crystal & symmetry & case & method & remark & result \\
\hline
aqueous cleavage of the Si-C bond of the corner unit SiH-CH$_2$ of the Si$_4$(CH$_2$)$_6$ cage, H-terminated at its other corners (cluster model of SiC), by HF$_2$⁻ & - & direct reaction in 1 M etchant without forming an adduct, 3 extra explicit solvent waters & ωB97M-V/SMD//B3LYP-D4 & this method missed its lab check; the change with temperature is unreliable & largest free energy barrier at 80 °C measured from the reactants or any preceding minimum 170.5 kJ mol⁻¹; lg(k/s⁻¹) per bond from Eyring theory at 80 °C and c(etchant) = 1 mol/L -12.4 \\
cubic SrTiO$_3$ (Pm-3m) with Ce/(Ce+Sr) = 6.25% (1.0×10²¹ cm⁻³) & - & without spin-orbit coupling, periodic arrangement of neutral dopant atoms, undoped bulk r2SCAN cell dimensions & LAK on r²SCAN geometries & not checked against measurements; forms that distort the whole host were lower & mean energy of the second-lowest majority-spin Ce f level in the conduction band (above the valence band edge) 4.25 eV; bottom of the second-lowest majority-spin Ce f level in the conduction band (above the valence band edge) 4.09 eV; top of the second-lowest majority-spin Ce f level in the conduction band (above the valence band edge) 4.51 eV; filling of the second-lowest majority-spin Ce f level in the conduction band 0.0 %; share on Ce of the second-lowest majority-spin Ce f level in the conduction band 49 % \\
Ni(CH$_2$CHCH$_2$)$_2$ adsorbed on the CH$_3$-precovered (5.2 nm⁻²), Ni/Si-terminated NiSi(111) surface & - & slab area 1.16 × 10⁻¹⁴ cm² per cell & optB88-vdW//rev-vdW-DF2 & the same calculation in rev-vdW-DF2 missed its lab check on clean surfaces; it binds differently on the clean surface & ΔE$_{ads}$ relative to the clean surface (positive = weaker adsorption) 2.60 eV \\
Ni2Al3 & P-3m1 & Pt on Ni's site, rich limits set by the pure elements or spontaneous vacancies, ignoring other compounds & RPBE on r²SCAN geometries & not checked against measurements & dissolution energy of Pt from bulk Pt (Ni-rich) -0.80 eV; dissolution energy of Pt from bulk Pt (Al-rich) -2.29 eV \\